Simulation summary

Within r2SCAN, Y₆Pd₂LiHg₃ [I4mm] is found to have a wavenumber of the lowest-lying optical phonon at the Brillouin zone centre (negative if imaginary) of 36.92 cm-1.
cesium orthoborate (Cs₃BO₃) [P6₃/m] was studied in PBEsol, where its elastic stiffness constant C13 equals 5.25 GPa, its elastic stiffness constant C33 equals 20.10 GPa, its elastic stiffness constant C44 equals 3.99 GPa, its Poisson's ratio from the Hill-averaged bulk and shear moduli equals 0.310, its longitudinal wave speed cL in a polycrystal equals 2.077 km/s and its transverse wave speed cT in a polycrystalline solid equals 1.089 km/s.
Within TASK, CoGa₂Se₄ [I4̄2m] ((001) plane strained biaxially by +1.5%, remaining dimensions unchanged) is found to have a net magnetization of 0.0 Bohr magnetons per atom.
Within DD-r2SCANH, BaCu₂HfS₄ [I222] (at the lattice parameters of BaCu₂HfSe₄) is found to have a computed direct band gap of 3.334 eV.